Calculations on a Ga atom (bonded to 4 O; 3.96 Å from the defect) at interstitial H (charge -1; as a hydroxyl; nearest metals Zn at 2.5 Å, Ga at 2.7 Å, Zn at 2.7 Å, In at 2.8 Å and Zn at 2.8 Å) in am-InGaZnO4 with LAK on r²SCAN geometries (remark: such values missed their lab check; a learned potential made the glass; metals trap two of the electrons, and in HSE06 such forms are almost never as stable as charge +1; includes a lasting rearrangement of the glass) yield a ⁷¹Ga quadrupolar coupling constant C_Q of 17.1 MHz.
Calculations on Al-terminated θ-CuAl2(110) with a flat, clean surface (cut with its top layer 1.35 Å above the next (Al) layer, termination variant 1, primitive surface cell) with r²SCAN (remark: not checked against measurements) yield a probability of electron reflection into another band of 0.16.
With LAK, we obtain for Lu4Rh7Ge6 (Im-3m) (r2SCAN structure) a ρ₀λ figure of merit in the constant-mean-free-path approximation of 22.0 ×10⁻¹⁶ Ω m².
With r²SCAN-D4/SMD//B3LYP-D4 with 12 explicit outer waters, we obtain for the aqueous complexation of [Fe(H2O)6]³⁺ with the dianion C4H5NO4²⁻ yielding [Fe(C4H5NO4)(H2O)3]⁺ plus 3 H2O (ligand, in any protonation state: L-aspartate) (remark: the same calculation in ωB97M-V/SMD missed its lab check; the method's mean absolute error on like measurements is 1.9 log units) a log₁₀ K_bind (25 °C) of 15.8.
With PBEsol on r²SCAN+rVV10 geometries, we obtain for Ti-site-substituted SrTiO3 in the perovskite structure (3 Zr per 8 f.u.) (one quasi-random cell, stress-free, space group P1, pseudocubic axes a ≤ b ≤ c) (remark: not checked against measurements) an average Born effective charge of Ti along the a axis of 6.34 e, an average Ti Born charge Z* parallel to b of 6.35 e, a mean titanium Born dynamical charge along c of 6.28 e, an average Born effective charge of O along the a axis of -2.93 e, an average O Born charge Z* parallel to b of -2.94 e and a mean oxygen Born dynamical charge along c of -2.99 e.
Calculations on adsorbed NO on Sc–Si-terminated ScSi(010) (lattice constants ordered c < a < b) with rev-vdW-DF2 (remark: this method missed its lab check on binding energies) yield a free energy of adsorption with harmonic vibrational contributions at 200 °C and 10 Pa of -2.27 eV, a free energy of adsorption with harmonic vibrational contributions at 300 °C and 10 Pa of -2.03 eV and a free energy of adsorption with harmonic vibrational contributions at 400 °C and 10 Pa of -1.78 eV.
With rev-vdW-DF2, we obtain for the NH(a) → H(a) + N(a) dissociation step on the Ru(10-15) facet (remark: this method missed its lab check) an activation energy (E_a) relative to the adsorbed reactant state of 1.06 eV.
Calculations on Au(100) + 0.7 Br/nm² (adsorbed on the bare surface) (1.34 nm² cell) with RPBE//r²SCAN+rVV10 (remark: r2SCAN+rVV10 missed its lab check on level shifts) yield a φ of 5.02 eV and a Φ(modified) − Φ(unmodified) of 0.17 eV.